{"formula": "monoclinic Li3InCl6", "sg": "C2/m", "xc": "r2SCAN meta-GGA", "theoretical band-gap energy [eV]": 4.11}
{"formula": "BaTi2SnO6", "sg": "P4mm", "xc": "r2SCAN meta-GGA", "density [g/cm^3]": 5.59, "formation energy with respect to competing phases [meV/atom]": 104, "cohesive energy per atom [eV/atom]": 6.06}